DFT results

With PBEsol, we obtain for monoclinic Ge5Se7 (space group C2/m) an energy of formation of -0.18 eV per atom.

With PBEsol, we obtain for orthorhombic RuAgCo (space group Pmm2) an energy of formation of 0.43 eV per atom.

Calculations on trigonal TaTi2SiC4 (space group P3m1) with MS1 (remark: doubtful: it includes the strain energy of another functional's geometry) yield an energy of formation of -0.06 eV per atom.

Calculations on Ag5GaAs (space group P4/mmm) with rVV10 yield an energy of formation of 0.10 eV per atom.

Calculations on trigonal SnZnS2 (space group P-3m1) with WC yield an energy of formation of -0.44 eV per atom.

With HSE06, we obtain for orthorhombic Cu4InSn2Sb (space group Pmm2) an energy of formation of 0.03 eV per atom.

Calculations on Bi2In2Sb2S9 (space group C2/m) with PET-OMAD-S (machine-learned potential) (remark: doubtful: it includes the strain energy of another functional's geometry) yield an energy of formation of -0.40 eV per atom.

Calculations on orthorhombic Ti3SiO (space group Cmcm) with PBEsol yield an energy of formation of -1.59 eV per atom.